Relaxed structures from a DFT study of gaseous Hf(OMe)4(SMe2); name: (dimethyl sulfide)tetramethoxohafnium

They can include metastable forms and fragments. An ion may have rearranged or come apart. Learned potentials proposed many of the starting structures.

The neutral form of Hf(OMe)4(SMe2) (6 C, 18 H, 1 Hf, 4 O and 1 S atoms, singlet), relaxed in ωB97X-D3(BJ):
30
pbc="F F F"
Hf 0.412 -0.341 0.178
C -0.037 0.282 3.384
O 0.423 0.093 2.085
H 0.223 1.292 3.753
H -1.138 0.17 3.445
H 0.411 -0.453 4.077
C 3.576 -1.268 -0.018
O 2.229 -0.937 -0.136
H 4.197 -0.635 -0.678
H 3.931 -1.131 1.02
H 3.748 -2.323 -0.301
C -0.355 -3.17 -1.061
O -0.577 -1.923 -0.467
H -0.756 -3.982 -0.428
H 0.723 -3.361 -1.221
H -0.859 -3.231 -2.044
C 1.221 1.825 -1.972
O 0.36 1.213 -1.052
H 2.197 1.307 -2.029
H 1.411 2.878 -1.691
H 0.778 1.823 -2.985
C -2.095 2.206 0.785
S -2.255 0.439 0.521
C -2.825 0.409 -1.179
H -1.675 2.345 1.791
H -3.078 2.695 0.732
H -1.403 2.625 0.042
H -2.11 0.953 -1.812
H -3.831 0.843 -1.257
H -2.847 -0.646 -1.481

The cation of Hf(OMe)4(SMe2) (6 C, 18 H, 1 Hf, 4 O and 1 S atoms, charge +1, doublet), relaxed in ωB97X-D3(BJ):
30
pbc="F F F"
Hf 0.735 -0.487 -0.135
C -0.253 -0.323 2.852
O -0.369 0.075 1.488
H -0.348 0.554 3.512
H -1.032 -1.058 3.109
H 0.736 -0.777 3.024
C 3.876 -1.101 0.686
O 2.524 -0.787 0.437
H 4.533 -0.433 0.107
H 4.097 -0.975 1.758
H 4.083 -2.144 0.4
C -0.484 -3.253 -1.478
O -0.089 -2.044 -0.874
H -1.341 -3.684 -0.935
H 0.343 -3.979 -1.462
H -0.781 -3.076 -2.525
C 0.71 1.893 -2.41
O 0.498 1.019 -1.322
H 1.748 2.26 -2.416
H 0.034 2.762 -2.334
H 0.509 1.379 -3.364
C -1.613 2.703 0.772
S -2.418 1.192 1.254
C -2.768 0.433 -0.317
H -1.289 3.212 1.689
H -2.338 3.332 0.234
H -0.754 2.466 0.129
H -1.928 0.585 -1.01
H -3.679 0.893 -0.729
H -2.942 -0.637 -0.141

The anion of Hf(OMe)4(SMe2) (6 C, 18 H, 1 Hf, 4 O and 1 S atoms, charge -1, doublet), relaxed in ωB97X-D3(BJ):
30
pbc="F F F"
Hf 0.378 -0.059 0.632
C 2.125 -2.136 2.154
O 1.486 -0.905 2.044
H 3.228 -2.015 2.163
H 1.87 -2.814 1.315
H 1.842 -2.645 3.098
C -0.821 2.784 1.719
O 0.02 1.712 1.498
H -0.712 3.178 2.751
H -1.886 2.505 1.58
H -0.605 3.628 1.027
C 0.407 -1.991 -1.922
O 0.322 -1.664 -0.583
H 1.022 -1.257 -2.485
H 0.872 -2.99 -2.067
H -0.593 -2.029 -2.406
C 1.936 2.151 -0.952
O 1.592 0.826 -0.728
H 1.734 2.793 -0.07
H 3.015 2.248 -1.199
H 1.371 2.582 -1.808
C -1.39 1.202 -1.681
S -2.133 -0.407 1.091
C -2.642 -1.853 0.125
H -2.381 0.756 -1.755
H -1.262 2.13 -1.121
H -0.532 0.745 -2.175
H -2.701 -1.611 -0.948
H -3.638 -2.186 0.459
H -1.927 -2.679 0.242

The neutral form of Hf(OMe)3(SMe2) (5 C, 15 H, 1 Hf, 3 O and 1 S atoms, doublet), relaxed in ωB97X-D3(BJ):
25
pbc="F F F"
Hf 0.551 0.12 0.505
C -1.536 2.391 1.755
O -0.803 1.329 1.237
H -2.327 2.713 1.051
H -2.024 2.108 2.706
H -0.891 3.267 1.954
C 2.474 -0.923 3
O 1.683 -0.462 1.954
H 3.547 -0.876 2.736
H 2.321 -0.314 3.91
H 2.23 -1.972 3.248
C 2.507 0.446 -2.166
O 1.622 0.16 -1.133
H 3.106 1.349 -1.946
H 3.209 -0.392 -2.331
H 1.968 0.628 -3.117
C -1.018 -1.495 -2.403
S -1.426 -0.041 -1.438
C -2.892 -0.602 -0.571
H -0.065 -1.282 -2.905
H -0.886 -2.366 -1.745
H -1.798 -1.692 -3.152
H -3.714 -0.778 -1.279
H -3.168 0.198 0.129
H -2.671 -1.514 0

The cation of Hf(OMe)3(SMe2) (5 C, 15 H, 1 Hf, 3 O and 1 S atoms, charge +1, singlet), relaxed in ωB97X-D3(BJ):
25
pbc="F F F"
Hf -0.496 -0.421 0.16
C -3.025 0.516 2.067
O -1.883 0.199 1.295
H -2.722 1.104 2.947
H -3.733 1.107 1.466
H -3.518 -0.407 2.407
C 0.146 -3.654 0.369
O -0.015 -2.25 0.298
H 0.21 -4.077 -0.645
H -0.708 -4.105 0.898
H 1.07 -3.891 0.918
C -0.771 0.647 -2.954
O -0.534 0.273 -1.612
H -0.023 1.392 -3.268
H -0.697 -0.232 -3.611
H -1.775 1.089 -3.052
C 2.829 0.316 -0.147
S 1.619 0.775 1.108
C 1.254 2.487 0.675
H 3.054 -0.75 -0.007
H 3.743 0.902 0.018
H 2.435 0.492 -1.157
H 0.456 2.83 1.348
H 2.155 3.09 0.848
H 0.93 2.567 -0.371

The anion of Hf(OMe)3(SMe2) (5 C, 15 H, 1 Hf, 3 O and 1 S atoms, charge -1, singlet), relaxed in ωB97X-D3(BJ):
25
pbc="F F F"
Hf 0.995 0.492 0.896
C -2.214 1.33 1.227
O -0.922 0.906 0.968
H -2.931 0.91 0.493
H -2.549 1.017 2.236
H -2.295 2.435 1.176
C 3.238 1.63 3.08
O 2.308 1.168 2.171
H 2.847 1.588 4.117
H 4.168 1.028 3.054
H 3.517 2.683 2.872
C 1.956 -1.485 -1.601
O 1.42 -0.681 -0.618
H 3.011 -1.752 -1.389
H 1.393 -2.436 -1.701
H 1.937 -0.983 -2.591
C -1.584 0.205 -2.43
S -2.84 -1.033 -2.077
C -1.991 -1.955 -0.787
H -1.991 0.877 -3.199
H -1.335 0.783 -1.528
H -0.665 -0.264 -2.808
H -1.07 -2.414 -1.173
H -2.674 -2.747 -0.445
H -1.729 -1.302 0.058
